At the a collision-limit estimate on PBE0-D3(BJ) level, the gas-phase reaction SeCl → Se + Cl (remark: not checked against measurements) shows an upper-bound log10 k(p→∞) at 200 °C, with k in s⁻¹ of -15.3, an upper-bound log10 k(p→∞) at 300 °C, with k in s⁻¹ of -10.0 and an upper-bound log10 k(p→∞) at 400 °C, with k in s⁻¹ of -6.3.

According to a collision-limit estimate on ωB97M(2)//PBE0-D3(BJ), the gas-phase reaction Cd(OMe)2 → Cd(OMe) + OMe (remark: not checked against measurements) has an upper-bound log10 k(p→∞) at 200 °C, with k in s⁻¹ of -11.8, an upper-bound log10 k(p→∞) at 300 °C, with k in s⁻¹ of -6.5 and an upper-bound log10 k(p→∞) at 400 °C, with k in s⁻¹ of -2.7.

According to a collision-limit estimate on ωB97M(2)//PBE0-D3(BJ), the gas-phase reaction MoOBr3 → MoBr3 + O (remark: not checked against measurements) has an upper-bound log10 k(p→∞) at 200 °C, with k in s⁻¹ of -51.5, an upper-bound log10 k(p→∞) at 300 °C, with k in s⁻¹ of -39.6 and an upper-bound log10 k(p→∞) at 400 °C, with k in s⁻¹ of -31.2.

According to a collision-limit estimate on r2SCAN-D4//PBE0-D3(BJ), the gas-phase reaction MoF5(OtBu) → MoF5 + OtBu (remark: not checked against measurements) has an upper-bound log10 k(p→∞) at 200 °C, with k in s⁻¹ of -14.2, an upper-bound log10 k(p→∞) at 300 °C, with k in s⁻¹ of -8.3 and an upper-bound log10 k(p→∞) at 400 °C, with k in s⁻¹ of -4.2.

According to a collision-limit estimate on CCSD(T)//PBE0-D3(BJ), the gas-phase reaction TiCp2I2 → TiCp2I + I (remark: not checked against measurements) has an upper-bound log10 k(p→∞) at 200 °C, with k in s⁻¹ of -4.3, an upper-bound log10 k(p→∞) at 300 °C, with k in s⁻¹ of -0.6 and an upper-bound log10 k(p→∞) at 400 °C, with k in s⁻¹ of 2.1.

According to a collision-limit estimate on PBE0-D3(BJ), the gas-phase reaction [Ca(OH)2]2 → 2 Ca(OH)2 (remark: not checked against measurements) has an upper-bound log10 k(p→∞) at 200 °C, with k in s⁻¹ of -10.4, an upper-bound log10 k(p→∞) at 300 °C, with k in s⁻¹ of -5.6 and an upper-bound log10 k(p→∞) at 400 °C, with k in s⁻¹ of -2.2.

At the a collision-limit estimate on CCSD(T)//PBE0-D3(BJ) level, the gas-phase reaction YCp2F → YCp2 + F (remark: not checked against measurements; the program warned about an electronic state) shows an upper-bound log10 k(p→∞) at 200 °C, with k in s⁻¹ of -56.2, an upper-bound log10 k(p→∞) at 300 °C, with k in s⁻¹ of -43.5 and an upper-bound log10 k(p→∞) at 400 °C, with k in s⁻¹ of -34.6.

According to a collision-limit estimate on r2SCAN-D4//PBE0-D3(BJ), the gas-phase reaction AlF3(NCMe) → AlF3 + MeCN (NCMe: acetonitrile) (remark: not checked against measurements) has an upper-bound log10 k(p→∞) at 200 °C, with k in s⁻¹ of 2.2, an upper-bound log10 k(p→∞) at 300 °C, with k in s⁻¹ of 4.8 and an upper-bound log10 k(p→∞) at 400 °C, with k in s⁻¹ of 6.7.

According to a collision-limit estimate on r2SCAN-D4//PBE0-D3(BJ), the gas-phase reaction SnMe2 → SnMe + Me (remark: not checked against measurements; spin-orbit coupling is treated only roughly) has an upper-bound log10 k(p→∞) at 200 °C, with k in s⁻¹ of -6.2, an upper-bound log10 k(p→∞) at 300 °C, with k in s⁻¹ of -2.1 and an upper-bound log10 k(p→∞) at 400 °C, with k in s⁻¹ of 0.8.

At the a collision-limit estimate on CCSD(T)//PBE0-D3(BJ) level, the gas-phase reaction BiMe2(iPr) → BiMe2 + iPr (remark: not checked against measurements) shows an upper-bound log10 k(p→∞) at 200 °C, with k in s⁻¹ of -2.1, an upper-bound log10 k(p→∞) at 300 °C, with k in s⁻¹ of 1.7 and an upper-bound log10 k(p→∞) at 400 °C, with k in s⁻¹ of 4.3.

At the a collision-limit estimate on ωB97M(2)//PBE0-D3(BJ) level, the gas-phase reaction [InCl2(OtBu)]2 → 2 InCl2(OtBu) (remark: not checked against measurements) shows an upper-bound log10 k(p→∞) at 200 °C, with k in s⁻¹ of -8.4, an upper-bound log10 k(p→∞) at 300 °C, with k in s⁻¹ of -3.3 and an upper-bound log10 k(p→∞) at 400 °C, with k in s⁻¹ of 0.3.

At the a collision-limit estimate on CCSD(T)//PBE0-D3(BJ) level, the gas-phase reaction Zr(allyl)(NMe2)3 → Zr(NMe2)3 + allyl (remark: not checked against measurements; the program warned about an electronic state) shows an upper-bound log10 k(p→∞) at 200 °C, with k in s⁻¹ of -11.1, an upper-bound log10 k(p→∞) at 300 °C, with k in s⁻¹ of -5.9 and an upper-bound log10 k(p→∞) at 400 °C, with k in s⁻¹ of -2.2.